| Crystal | System | Method | Remark | Result |
|---|---|---|---|---|
| missing oxygen atom near the interface of o-HfO2(100) on a-SiO2 | 5.0 Å into the amorphous SiO2 from interface 1, total charge 0, reaction: Si-Si + H2O → Si-OH + H-Si | r2SCAN + transition-state theory with a kT/h prefactor | one path at one site in one model; may include a change elsewhere in the stack; the products have a lower arrangement; not checked against measurements | log10 of the zero-point-corrected reverse rate per second (at 125 °C) -19.2; log10 of the zero-point-corrected reverse rate per second (at 400 °C) -5.9 |
| hydroxylated α-Al2O3(0001) (15.3 bridging OH/nm²) | band of the symmetric Si-C stretch of CH3 bonded to Si (one mode per cell) at the reacting site after the step O-H* + SiMe2(NMe2)2 → O-SiMe2(NMe2)* + HNMe2, cell area 1.4 nm² | r2SCAN+rVV10 | not checked against measurements; the product may have lower forms | infrared intensity (per cell, field normal to the surface) 0.1 km/mol |
| a free-standing (100) film of 8 cation layers cut from anatase (I41/amd) TiO2 | 2×1 cell, with 3 × (O added as a peroxide) on each face per 72 Å² cell | one-shot HSE06 on r2SCAN+rVV10 orbitals and geometries | not checked against measurements; one-shot gaps come out too wide in this compound; the k-mesh can miss a band edge | electron affinity (from the bulk band edge, mean of both faces) 4.29 eV |
| hydrogen loss from adsorbed CH3CH2I (CH3CH2I* → CH3CHI* + H*) on the Rh(111) slab carrying 1.9 preadsorbed C5H4Me groups per nm² | surface cell area 1.57 nm² | harmonic transition-state theory on optB88-vdW//rev-vdW-DF2 | the same calculation in rev-vdW-DF2 missed its lab check on clean surfaces' barriers; any barrier to entering the layer is left out; only an estimate, as no saddle converged; further bonds break past the saddle | log10 of the reaction probability per collision from the gas (300 °C, if the layer doesn't block it) 0.0 |
| lone Co adatom on two epitaxial Ag monolayers strained to the in-plane lattice of the underlying Mo(110) | - | PBEsol | not checked against measurements; probably depends on the cell's size; the added element's arrangement is assumed | hopping diffusion barrier in the easiest direction 0.374 eV |
| loss of one H atom from adsorbed HCOOH to the Ru(10-15) surface, leaving HCOO* and H*, at a CO precoverage of 8.9 per nm² | surface cell area 1.35 nm² | r2SCAN+rVV10//rev-vdW-DF2 | the same calculation in rev-vdW-DF2 missed its lab check on clean surfaces' barriers; the layer rearranges into a higher form than its reference, and a lower one may exist; the search may have missed a lower arrangement of the layer | activation barrier from the adsorbed reactant 0.58 eV |
| hydroxylated β-Ga2O3(010) with 5.8 terminal and 5.8 bridging OH/nm² | reaction O-GaEt2* + O3 → O-GaEt(CH2CH2-OOOH)* (oxidant's insertion; following O-H* + GaEt3 → O-GaEt2* + C2H6; the grafted Ga is bonded to one O and one OH of the surface), 1.37 nm² surface cell | transition-state theory on r2SCAN+rVV10 | not checked against measurements; a higher saddle may lie on the way; a lower path may exist; an electron probably moves on adsorption; one determinant describes ozone poorly; the surface has already gained unpaired spins | log10 of the rate constant of crossing the barrier in s⁻¹ (from the adsorbed state, 100 °C) -4.0; log10 of the rate constant of crossing the barrier in s⁻¹ (from the adsorbed state, 200 °C) -0.5; log10 of the rate constant of crossing the barrier in s⁻¹ (from the adsorbed state, 300 °C) 1.8; log10 of the rate constant of crossing the barrier in s⁻¹ (from the adsorbed state, 400 °C) 3.4 |
| HfO2 | recoiling Hf atom, monoclinic baddeleyite structure, axes a < b < c, β = 99°, bonded to 7 O, 192-atom cell at 0 K, kicked about 3° off the line of one of its bonds, towards that neighbour, 3° from pointing at a bonded neighbour, 112° from the c axis, on a line that passes 0.2 Å from the O atom 2.0 Å ahead, one trajectory after a recoil of 51.4 eV | HSE06 on r2SCAN geometries | not checked against measurements | potential energy over the perfect crystal's (at the trajectory's highest frame) 33.78 eV |
| single Pb atom on free-standing graphene with a divacancy co-doped by N and O alternating over its 4 rim sites | - | RPBE on r2SCAN+rVV10 geometries | the same calculation in r2SCAN+rVV10 missed its lab check | binding energy (at its deepest site, against the free atom, positive if bound) 1.24 eV; energy relative to the free atom (at the transition state for passing through) 1.03 eV; energy relative to an adatom on the pristine sheet (at its deepest site) -1.26 eV; energy relative to an adatom on the pristine sheet (at the transition state for passing through) 1.00 eV |
| GaN | N–As defect pair (N_{i}–As_{N}), net magnetization 1 μB (q = +2), 0 μB (q = +1) | HSE06 | it has rearranged away from the named sites; one charge is never the lowest (negative U); the pair isn't bound at some charges | transition level above valence band (+2/+1) 1.14 eV; transition level below conduction band (+2/+1) 2.08 eV |
| InP | Sn–Mg defect pair (Sn_{In}–Mg_{In}), lowest-energy structure taken separately for each charge | HSE06 | - | lowest principal value of the elastic dipole (positive if it expands the crystal) (charge 0) -1.2 eV; middle principal value of the elastic dipole (positive if it expands the crystal) (charge 0) -1.2 eV; highest principal value of the elastic dipole (positive if it expands the crystal) (charge 0) -1.0 eV |
| reaction Al(C2H5)(dmap)* → Al(C2H5)* + dmap* on Al/Cu-terminated θ-CuAl2(101) | dmap: 1-dimethylamino-2-propoxide | r2SCAN+rVV10//rev-vdW-DF2 | this method puts whole depositions too far uphill | reaction energy (each species adsorbed separately) 0.58 eV |